When the loss of Cl⁻ from SOCl₂ on gas-phase electron attachment to leave neutral SOCl is calculated with r²SCAN-D4//ωB97X-D3(BJ) (remark: not checked against measurements), the thermochemical onset at 0 K is -1.32 eV.
We ran PBE0-D3(BJ)//ωB97X-D3(BJ) on the gas-phase dissociative ionization e⁻ + InMe2(NMe3) → InMe(NMe3) + CH3⁺ + 2 e⁻ (remark: not checked against measurements) and found that its thermochemical onset at 0 K is 11.28 eV.
When the gas-phase dissociative ionization e⁻ + WF4 → WF3⁺ + F + 2 e⁻ is calculated with CCSD(T)//ωB97X-D3(BJ) (remark: not checked against measurements; a ground state's spin is unsure), the thermochemical onset at 0 K is 13.96 eV.
We ran B2GP-PLYP-D3(BJ)//ωB97X-D3(BJ) on dissociative electron ionisation of isolated IrI(CO)₃ (products: IrI(CO)₂, CO⁺, 2 e⁻) (remark: not checked against measurements) and found that its thermochemical onset at 0 K is 15.69 eV.
We ran CCSD(T)//ωB97X-D3(BJ) on the gas-phase ion-pair formation e⁻ + SiMe2(OH) → SiMe2⁺ + OH⁻ + e⁻ (remark: not checked against measurements) and found that its thermochemical onset at 0 K is 10.35 eV.
We ran ωB97M-V//ωB97X-D3(BJ) on the reaction SeI₄(g) + e⁻ → SeI₃⁺(g) + I(g) + 2e⁻ (remark: not checked against measurements) and found that its thermochemical onset at 0 K is 7.95 eV.
When the gas-phase dissociative electron attachment e⁻ + PH2(NEtMe) → PH(NEtMe) + H⁻ is calculated with PBE0-D3(BJ)//ωB97X-D3(BJ) (remark: not checked against measurements), the thermochemical onset at 0 K is 2.40 eV.
We ran r²SCAN-D4//ωB97X-D3(BJ) on the gas-phase dissociative electron attachment e⁻ + NbCl4(NCO) → NbCl4 + NCO⁻ (remark: not checked against measurements) and found that its thermochemical onset at 0 K is -0.04 eV.
When the dissociative attachment process e + CFCl₂Br → Cl + CFClBr⁻ in the gas phase is calculated with CCSD(T)//ωB97X-D3(BJ) (remark: not checked against measurements), the thermochemical onset at 0 K is 0.94 eV.
We ran PBE0-D3(BJ)//ωB97X-D3(BJ) on the gas-phase dissociative ionization e⁻ + Mo(EtCp)2H → Mo(EtCp)H + EtCp⁺ + 2 e⁻ (remark: not checked against measurements; a ground state's spin is unsure) and found that its thermochemical onset at 0 K is 12.73 eV.
When the gas-phase dissociative electron attachment e⁻ + AsFCl2 → AsFCl⁻ + Cl is calculated with B2GP-PLYP-D3(BJ)//ωB97X-D3(BJ) (remark: not checked against measurements), the thermochemical onset at 0 K is 1.84 eV.
When dissociative electron attachment to gas-phase HfCl₄(NH₃) producing HfCl₄⁻ and NH₃ is calculated with PBE0-D3(BJ)//ωB97X-D3(BJ) (remark: not checked against measurements), the thermochemical onset at 0 K is -0.17 eV.
We ran ωB97M-V//ωB97X-D3(BJ) on the gas-phase dissociative ionization e⁻ + Zn(OH)(acac) → Zn(acac)⁺ + OH + 2 e⁻ (acac: acetylacetonato) (remark: not checked against measurements) and found that its thermochemical onset at 0 K is 10.98 eV.
We ran r²SCAN-D4//ωB97X-D3(BJ) on the gas-phase ion-pair dissociation e⁻ + GeClBr₃ → GeBr₃⁺ + Cl⁻ + e⁻ (remark: not checked against measurements) and found that its thermochemical onset at 0 K is 8.17 eV.
We ran PBE0-D3(BJ)//ωB97X-D3(BJ) on the loss of F⁻ from SnF(OH)₂ on gas-phase electron attachment to leave neutral Sn(OH)₂ (remark: not checked against measurements) and found that its thermochemical onset at 0 K is -0.34 eV.
When the gas-phase dissociative electron attachment e⁻ + iPrCpH → C5H5 (SMILES [C]1=CC=CC1) + iPr⁻ (parent molecule: 1-isopropylcyclopentadiene) is calculated with B2GP-PLYP-D3(BJ)//ωB97X-D3(BJ) (remark: not checked against measurements), the thermochemical onset at 0 K is 4.79 eV.